1. alpha-quartz SiO₂, C_Si-V_Si complex, charge -4, C1 symmetry, atom: the defect's C, with 3 O as neighbours: r²SCAN (remark: the structure may be metastable in r2SCAN) Einstein frequency along the stiffest axis (all other atoms fixed) 1467 cm^-1, second-highest vibrational wavenumber from the single-atom partial Hessian (all other atoms frozen) 1069 cm^-1, single-atom vibrational frequency in the softest direction with all other atoms frozen 632 cm^-1
2. the gas-phase dissociation GeMeBr⁻ → GeMe⁻ + Br: ωB97M-V//ωB97X-D3(BJ) (remark: not checked against measurements) ΔE_diss(0 K) 3.88 eV
3. Si(100)-2×1 with the dangling bond of every dimer atom saturated by one F, etch step (*Si)2(*SiF)SiF + HF(g) → (*Si)(*SiF)SiF2 + *SiH (HF breaking the Si-Si back bond; biaxially strained by -2%), 1.14 nm² surface cell: r2SCAN+rVV10 outward dipole moment of the cell at the TS relative to the unreacted surface 0.04 e Å, charge q on the reacting F at the TS geometry by Hirshfeld partitioning -0.06 e, charge q on the reacting H at the TS geometry by Hirshfeld partitioning 0.10 e, Δμz per cell (surface with adsorbed products − initial surface, z pointing out of the surface) -0.03 e Å
4. gas-phase reaction ZrEt(OMe)3 → Zr(OMe)3 + Et: PBE0-D3(BJ) Zr-C internuclear distance to the outgoing ligand in the undissociated reactant 2.242 angstrom, sum of Wiberg-Mayer bond orders to the leaving ligand 0.82, relaxed force constant of the bond that breaks 173 N/m, Bader charge of the leaving ligand in the reactant -0.55 e, unrelaxed electronic dissociation energy 321 kJ/mol
5. B(OMe)3 adsorbed on bare Cu(111), adsorbed without dissociation, 1.14/nm²: vdW-DF2 (remark: the same calculation in r2SCAN+rVV10 missed its lab check) adsorption energy E_ads (negative = exothermic) -0.50 eV
6. short-circuited Fe/BaTiO₃/Fe heterostructure (tetragonal P4mm film, all layers (001)-oriented), 17-cation-layer film, TiO₂ termination, bcc-Fe strained to the film lattice, abrupt monodomain model: r2SCAN+rVV10 (remark: not checked against measurements; carriers spilled into the film in r2SCAN+rVV10, so barriers and fields reflect a pinned band edge, not the interface) out-of-plane electric field Ez inside the film (negative if antiparallel to P) -0.8 MV/cm
7. monoclinic HfO2 (space group P21/c), Sn on Hf's site next to interstitial F, charge -1, atom: Sn with 7 O at 2.01 to 2.43 Å, part of the defect: HSE06 ΔSCF on r2SCAN geometries (remark: such values missed their lab check, which had only other elements) Sn 3d BE shift referenced to the tin-on-hafnium defect with charge 0 -0.30 eV
8. GaAs, N_As-V_Ga complex, charge -2, spin 1/2, about C1 symmetry, nucleus: Ga with 4 As at 2.44 to 2.47 Å, 2.44 Å from the atom with the most spin: DD-PBE0 on HSE06 geometries Voronoi spin population of the atom 0.009 electrons
9. N-decorated O vacancy near the interface of amorphous Al₂O₃ on amorphous In₃GaZn₂O₈, 0.4 angstroms inside the In₃GaZn₂O₈ (amorphous) from interface 1: HSE06 (remark: one site in one model; this method missed its lab check) isotropic HFCC (14N) of the atom with the largest spin population, charge state 0 27.6 MHz
10. Cl₂ + Ga(OH)₂(PH₂)(H₂O) reaction yielding PH₂Cl + GaCl(OH)₂(H₂O) in water, un-ionized molecules at 1 M in pure water, without explicit solvation: ωB97M-V/SMD//B3LYP-D4 (remark: checked against only a few measurements) reaction free energy at 25 °C -270.4 kJ/mol, ΔE_rxn (electronic) -270.0 kJ/mol
11. amorphous Si₃N₄ with 4.3×10¹⁴ cm⁻² NH₂ and 4.3×10¹⁴ cm⁻² NH, reaction N-H* + Ru(dmpd)2 → N-Ru(dmpd)* + Hdmpd (Ru(dmpd)2 = bis(2,4-dimethylpentadienyl)ruthenium), 1.16 nm² supercell, gas pressure 10 Pa: transition-state theory on r2SCAN+rVV10 (remark: this method missed its lab check on sticking probabilities; its edge-sharing tetrahedra may be unusually reactive; one patch of a glass that a learned potential made; the slab has a lower form) Arrhenius activation energy of the reaction from the adsorbed state at 250 °C 1.07 eV, log10 of the prefactor of the reaction from the adsorbed state in s⁻¹ at 250 °C 11.7, log10(k/s⁻¹) from the adsorbed state at 250 °C 1.3, common logarithm of the rate coefficient for the reverse process (per second) at 250 °C 8.7, log10 of the reactive sticking coefficient at 250 °C -10.5
12. tetragonal HfO₂:Te (P42/nmc, Te at 6.25% of cations), cell and ions relaxed to zero stress, single Hf₃₀Te₂O₆₄ SQS cell: r2SCAN+rVV10 (remark: the tetragonal cell is distorted, and is tetragonal only on average) mean Bader charge on Te atoms 2.48 e, mean Bader charge on Hf atoms 2.74 e, mean Bader charge on O atoms -1.36 e
13. Σ7 (321)[-111] symmetric tilt grain boundary in fcc Al: PBEsol + Landauer transport (remark: the same calculation in r2SCAN missed its lab check) ASR (area-specific resistance) 0.326 fΩ m², ⟨R⟩, average electron reflection probability 32.5 %, Landauer conductance per unit area 0.9978 ×10¹⁵ S/m²
14. Ti(NMe2)4 adsorbed on bare C54-TiSi2(001), coverage 0.64 per nm², intact: rev-vdW-DF2 (remark: not checked against measurements; partly dissociated, with a bond stretched by over 18%; the thin slab distorts; the surface is metastable, as it has a lower form) adsorption energy E_ads (negative = exothermic) -2.78 eV
15. amorphous multicomponent oxide with In, Ga and Zn cations in a mole ratio of 5:1:6, H atom (neighbours Zn at 1.59 Å (which has 3 O), Zn at 1.68 Å (4 O); nearest O at 2.30 and 2.51 Å) at an O vacancy holding one H (charge -1; as H on metal; the missing O was bonded to 2 In and 2 Zn; nearest metals In at 1.6 Å, In at 1.9 Å, In at 2.5 Å, Zn at 2.5 Å and Zn at 2.8 Å): r²SCAN (remark: such values missed their lab check, which had only other elements; a learned potential made the glass; it may ionize in a larger cell; metals trap two of the electrons, and in HSE06 such forms are almost never as stable as charge +1; includes a lasting rearrangement of the glass) electric quadrupole coupling constant C_Q of the ²H nucleus 0.070 MHz, asymmetry parameter of the nuclear quadrupole interaction 0.41
16. HCOOH(ads) → CHOH(ads) + O(ads) on Ru(0001) at a CO precoverage of 5.9 nm⁻², surface cell area 1.02 nm²: harmonic transition-state theory on r2SCAN+rVV10//rev-vdW-DF2 (remark: the same calculation in rev-vdW-DF2 missed its lab check on clean surfaces' barriers; any barrier to entering the layer is left out) log10 of the reactive uptake coefficient at 300 °C, excluding site blocking by the layer -2.9